Simulation summary

1. CsTbS₂ (space group R3̄m), hole carriers: r²SCAN+SOC Seebeck coefficient at 600 K (doping 1e+18 per cm³) 668 μV/K, Seebeck coefficient at 600 K (doping 1e+19 per cm³) 471 μV/K, Seebeck coefficient at 600 K (doping 1e+20 per cm³) 283 μV/K, Seebeck coefficient at 600 K (doping 1e+21 per cm³) 142 μV/K
2. YZnSn (space group P6₃/mmc), hole carriers: HSE06+SOC Seebeck coefficient at 600 K (doping 1e+18 per cm³) -20 μV/K, Seebeck coefficient at 600 K (doping 1e+19 per cm³) -20 μV/K, Seebeck coefficient at 600 K (doping 1e+20 per cm³) -19 μV/K, Seebeck coefficient at 600 K (doping 1e+21 per cm³) -6 μV/K
3. Y2SnTe4 (space group C2/m), electrons: HSE06+SOC Seebeck coefficient at 600 K (doping 1e+18 per cm³) -590 μV/K, Seebeck coefficient at 600 K (doping 1e+19 per cm³) -394 μV/K, Seebeck coefficient at 600 K (doping 1e+20 per cm³) -207 μV/K, Seebeck coefficient at 600 K (doping 1e+21 per cm³) -57 μV/K
4. LaAg₂BiO₂Se₂ (space group P4mm), hole carriers: HSE06+SOC Seebeck coefficient at 600 K (doping 1e+18 per cm³) 727 μV/K, Seebeck coefficient at 600 K (doping 1e+19 per cm³) 530 μV/K, Seebeck coefficient at 600 K (doping 1e+20 per cm³) 333 μV/K, Seebeck coefficient at 600 K (doping 1e+21 per cm³) 146 μV/K
5. LaPdP (space group P6₃/mmc), electron carriers: HSE06+SOC Seebeck coefficient at 600 K (doping 1e+18 per cm³) -9 μV/K, Seebeck coefficient at 600 K (doping 1e+19 per cm³) -9 μV/K, Seebeck coefficient at 600 K (doping 1e+20 per cm³) -12 μV/K, Seebeck coefficient at 600 K (doping 1e+21 per cm³) -28 μV/K
6. Rb₃AlO₃ (space group C2/m), hole carriers: HSE06+SOC (remark: The holes are so heavy that they may hop rather than move in bands, which the calculation assumes) Seebeck coefficient at 600 K (doping 1e+18 per cm³) 804 μV/K, Seebeck coefficient at 600 K (doping 1e+19 per cm³) 606 μV/K, Seebeck coefficient at 600 K (doping 1e+20 per cm³) 408 μV/K, Seebeck coefficient at 600 K (doping 1e+21 per cm³) 216 μV/K
7. LiInS₂ (space group Pna2₁), electron carriers: HSE06+SOC Seebeck coefficient at 600 K (doping 1e+18 per cm³) -443 μV/K, Seebeck coefficient at 600 K (doping 1e+19 per cm³) -250 μV/K, Seebeck coefficient at 600 K (doping 1e+20 per cm³) -93 μV/K
8. HfTi₂Pt₄Sb₄ (space group I4̄2m), electron carriers: r²SCAN+SOC (remark: The undoped crystal's own electrons and holes change the coefficient by 10 μV/K or more up to 10¹⁹ per cm³ at 900 K, and the second set's often at heavier doping and lower temperature too. Those values hang on the gap, and on giving electrons and holes the same relaxation time. HSE06 gives these bands a gap of 1.36 eV) Seebeck coefficient at 600 K (doping 1e+18 per cm³) -661 μV/K, Seebeck coefficient at 600 K (doping 1e+19 per cm³) -465 μV/K, Seebeck coefficient at 600 K (doping 1e+20 per cm³) -276 μV/K, Seebeck coefficient at 600 K (doping 1e+21 per cm³) -124 μV/K